DFT results

F/TiN(111) (1 ML, adsorbed at the next-layer N sites), Mo(CO)6 adsorbed, supercell area of 0.93 nm²
functional: transition-state theory on optB88-vdW//r²SCAN+rVV10
remark: not checked against measurements
log10[k_des,mol (s⁻¹)] at 150 °C: 12.0
log10[k_des,mol (s⁻¹)] at 250 °C: 12.9

a-SiO2 with 4.1 OH groups per nm² after chemisorption of Ru(PhEt)(Et-chd) at a surface O-H site to form O-Ru(PhEt)(Et-chd·H)*, H2 adsorbed, supercell area of 1.45 nm²
functional: transition-state theory on ωB97M-V//r²SCAN+rVV10
remark: not checked against measurements; one patch of a glass that a learned potential made; the precursor's own reaction is doubtful; the slab has a lower form
log10[k_des,mol (s⁻¹)] at 350 °C: 13.1
log10[k_des,mol (s⁻¹)] at 450 °C: 13.1

bare (0001) face of ruthenium, (cyclopentadienyl)tris(dimethylamido)hafnium adsorbed on a full inhibitor layer of 3-hexyne (bound by hexyne → C6H9* + ½ H2; 3.2 per nm²), less one molecule per cell,, supercell area of 1.57 nm²
functional: transition-state theory on rev-vdW-DF2//r²SCAN+rVV10
remark: not checked against measurements; with estimated vibrations
log10[k_des,mol (s⁻¹)] at 150 °C: 12.7

bare (111) face of copper, TaCl5 adsorbed on a full inhibitor layer of aniline (bound by aniline → C6H6N* + ½ H2; 5.4 per nm²), less one molecule per cell,, supercell area of 1.48 nm²
functional: transition-state theory on optB88-vdW//r²SCAN+rVV10
remark: not checked against measurements; with estimated vibrations
log10[k_des,mol (s⁻¹)] at 250 °C: 12.0
log10[k_des,mol (s⁻¹)] at 400 °C: 13.1

bare (110) face of tungsten, HfCl4 adsorbed on a full inhibitor layer of 1,3-dimethylimidazol-2-ylidene (bound by IMe → C5H7N2* + ½ H2; 3.4 per nm²), supercell area of 1.48 nm²
functional: transition-state theory on rev-vdW-DF2//r²SCAN+rVV10
remark: not checked against measurements; with estimated vibrations
log10[k_des,mol (s⁻¹)] at 150 °C: 12.0

amorphous HfO2 substrate with 6.7 OH sites per square nanometer bearing the surface-bound MoCl4 and Cl fragments of a dissociated MoCl5 molecule, H2 adsorbed, supercell area of 1.19 nm²
functional: transition-state theory on ωB97M-V//r²SCAN+rVV10
remark: not checked against measurements; one patch of a glass that a learned potential made
log10[k_des,mol (s⁻¹)] at 450 °C: 13.1

bare (110) face of molybdenum, Mo(CO)6 adsorbed on a full inhibitor layer of isopropanol (bound by iPrOH → C3H7O* + ½ H2; 3.9 per nm²), less one molecule per cell,, supercell area of 1.54 nm²
functional: transition-state theory on r²SCAN+rVV10
remark: not checked against measurements; with estimated vibrations
log10[k_des,mol (s⁻¹)] at 150 °C: 12.9

amorphous Al2O3 with 7.2 OH per 100 Å² of surface, Mo(CO)6 adsorbed on a full inhibitor layer of 2,2,6,6-tetramethyl-3,5-heptanedione (enol) (bound by Hthd + OH* → C11H19O2* + H2O; 1.8 per nm²), supercell area of 1.11 nm²
functional: transition-state theory on HSE06-D3(BJ)//r²SCAN+rVV10
remark: not checked against measurements; one patch of a glass that a learned potential made; the slab has a lower form; with estimated vibrations
log10[k_des,mol (s⁻¹)] at 150 °C: 12.6